First-principles data

The point defect Nd_Ba in Mg₅BaAs₄ in P3̄m1, No. 164 was studied in r²SCAN with HSE06 band edges (remark: 4f levels left out), where its (0/1+) level relative to the valence band maximum equals 1.37 eV and its (0/1+) level's depth below the conduction band minimum equals 0.02 eV.
The (V_Sr–Mg_Ti) defect complex in antiferrodistortive strontium titanate was studied in DFT (r2SCAN) (remark: sensitive to the host's soft mode; the perfect host can distort, which the reference lacks; the host may rearrange around Mg_Ti–v_Sr(0); Mg_Ti–v_Sr(-4) may not be converged), where its (4-/0) level relative to the valence band maximum equals 0.08 eV.
Sb vacancy in Al8SbAs7 in F-43m was studied in r²SCAN with HSE06 band edges (remark: further charges may be stable), where its ZPL energy for hole capture by the 0 charge state equals 1.13 eV, its lattice relaxation energy for hole capture by the 0 charge state equals 0.30 eV, its ⟨ħω⟩ (h⁺ capture, initial q = 0) equals 28 meV, its Huang–Rhys factor S (lower bound, hole capture, q = 0) equals 10.6, its classical barrier for nonradiative hole capture in charge state 0 equals 0.56 eV and its PL band maximum ħω_max for radiative capture of a VBM hole in charge state 0 equals 0.82 eV.
Ga on Sn's site in SnF4 in I4/mmm was studied in r²SCAN+rVV10 with HSE06 band edges (remark: further charges may be stable), where its (1-/0) level relative to the valence band maximum equals 2.84 eV and its (1-/0) level's depth below the conduction band minimum equals 2.84 eV.
The (001) surface of NaAgF4 in I4/mcm (ending in half a plane of Na over 2 F) was studied in DFT (r2SCAN), where its isotropic surface stress f (tensile positive) equals -0.7 N/m.
The (10-10) surface of SmRu2 in P63/mmc (ending in Sm2Ru over 2 Ru) was studied in DFT (r2SCAN) (remark: 4f moments left out), where its sphere-integrated magnetic moment of the topmost ruthenium atoms equals 0.74 μ_B.
Within DFT (r2SCAN), Al₃GaCo₄ (011) in Pmmm, No. 47 (terminated by CoAl over CoAl and CoGa) is found to have a workfunction of 4.25 eV.
The point defect V_Ni⁰ in Ni₅Mn₃ in Cmmm, No. 65 (Wyckoff 4e, x = 0.25, y = 0.25, z = 0, nickel-rich growth conditions) was studied in DFT (r2SCAN), where its variation of the total magnetic moment equals -0.7 μ_B.